[HSE06 on r2SCAN+rVV10 geometries] magnesium-doped Hf0.5Zr0.5O2, antipolar orthorhombic phase (Pbca), 3.12% of cation sites doped, 1.56% of oxygen sites vacant as compensation, clamped to the polar phase's (111) plane at +2% biaxial strain, in its own lowest orientation, one quasi-random Zr16Hf15MgO63 cell (remark: not checked against measurements): highest occupied level relative to that of the polar Pca2_1 film, aligned at the anions = -0.07 eV, CBO with respect to the polar Pca21 film, aligned at the anions = 0.04 eV
[HSE06 on r2SCAN+rVV10 geometries] tetragonal ZrO2:Ti (P42/nmc, Ti at 6.25% of cations), clamped to the polar phase's (111) plane at -1% biaxial strain, in its own lowest orientation, one quasi-random Zr30Ti2O64 cell (remark: not checked against measurements): highest occupied level relative to that of the polar Pca2_1 film, aligned at the anions = -0.13 eV, CBO with respect to the polar Pca21 film, aligned at the anions = 0.27 eV
[HSE06 on r2SCAN+rVV10 geometries] monoclinic (P21/c) HfO2 with Si on 6.25% of the cation sites, clamped to the polar phase's (001) plane at 0% biaxial strain, in its own lowest orientation, one quasi-random Hf30Si2O64 cell (remark: not checked against measurements): highest occupied level relative to that of the polar Pca2_1 film, aligned at the anions = 0.12 eV, CBO with respect to the polar Pca21 film, aligned at the anions = -0.09 eV
[HSE06 on r2SCAN+rVV10 geometries] magnesium-doped o-HfO2 (Pbcn), dopant content 3.12% of cation sites, compensating oxygen-vacancy content 1.56% of oxygen sites, clamped to the polar phase's (001) plane at -1% biaxial strain, in its own lowest orientation, one quasi-random Hf31MgO63 cell (remark: not checked against measurements): highest occupied level relative to that of the polar Pca2_1 film, aligned at the anions = -0.34 eV, CBO with respect to the polar Pca21 film, aligned at the anions = -0.15 eV
[HSE06 on r2SCAN+rVV10 geometries] gadolinium-doped ZrO2, antipolar orthorhombic phase (Pbca), 6.25% of cation sites doped, 1.56% of oxygen sites vacant as compensation, clamped to the polar phase's (111) plane at -2% biaxial strain, in its own lowest orientation, one quasi-random Zr30Gd2O63 cell (remark: not checked against measurements; the polar phase is strongly distorted; 4f levels left out): highest occupied level relative to that of the polar Pca2_1 film, aligned at the anions = -0.12 eV, CBO with respect to the polar Pca21 film, aligned at the anions = -0.69 eV
[HSE06 on r2SCAN+rVV10 geometries] monoclinic HfO2 (P21/c) alloyed with Ce at 6.25% of the metal sites, clamped to the polar phase's (001) plane at -1% biaxial strain, in its own lowest orientation, one quasi-random Hf30Ce2O64 cell (remark: not checked against measurements): highest occupied level relative to that of the polar Pca2_1 film, aligned at the anions = -0.07 eV, CBO with respect to the polar Pca21 film, aligned at the anions = 0.09 eV
[HSE06 on r2SCAN+rVV10 geometries] tetragonal P42/nmc ZrO2, clamped to the polar phase's (001) plane at -2% biaxial strain, in its own lowest orientation (remark: not checked against measurements): highest occupied level relative to that of the polar Pca2_1 film, aligned at the anions = -0.16 eV, CBO with respect to the polar Pca21 film, aligned at the anions = 0.02 eV
[HSE06 on r2SCAN+rVV10 geometries] m-Hf0.5Zr0.5O2 (P21/c), clamped to the polar phase's (001) plane at -3% biaxial strain, in its own lowest orientation, one quasi-random Hf16Zr16O64 cell (remark: not checked against measurements): highest occupied level relative to that of the polar Pca2_1 film, aligned at the anions = -0.13 eV, CBO with respect to the polar Pca21 film, aligned at the anions = -0.31 eV
[HSE06 on r2SCAN+rVV10 geometries] HfO2, o-phase, Pbca, antipolar, clamped to the polar phase's (001) plane at -3% biaxial strain, in its own lowest orientation (remark: not checked against measurements): highest occupied level relative to that of the polar Pca2_1 film, aligned at the anions = -0.27 eV, CBO with respect to the polar Pca21 film, aligned at the anions = -0.25 eV
[HSE06 on r2SCAN+rVV10 geometries] monoclinic (P21/c) ZrO2 with Ce on 6.25% of the cation sites, clamped to the polar phase's (001) plane at +1% biaxial strain, in its own lowest orientation, one quasi-random Zr30Ce2O64 cell (remark: not checked against measurements): highest occupied level relative to that of the polar Pca2_1 film, aligned at the anions = -0.08 eV, CBO with respect to the polar Pca21 film, aligned at the anions = 0.11 eV
[HSE06 on r2SCAN+rVV10 geometries] Ge-substituted Pbca ZrO2 (antipolar orthorhombic), Ge/(all cations) = 6.25%, clamped to the polar phase's (001) plane at +1% biaxial strain, in its own lowest orientation, one quasi-random Zr30Ge2O64 cell (remark: not checked against measurements): highest occupied level relative to that of the polar Pca2_1 film, aligned at the anions = 0.20 eV, CBO with respect to the polar Pca21 film, aligned at the anions = -0.43 eV
[HSE06 on r2SCAN+rVV10 geometries] scandium-doped ZrO2, antipolar orthorhombic phase (Pbca), 6.25% of cation sites doped, 1.56% of oxygen sites vacant as compensation, clamped to the polar phase's (111) plane at +2% biaxial strain, in its own lowest orientation, one quasi-random Zr30Sc2O63 cell (remark: not checked against measurements): highest occupied level relative to that of the polar Pca2_1 film, aligned at the anions = -0.07 eV, CBO with respect to the polar Pca21 film, aligned at the anions = 0.02 eV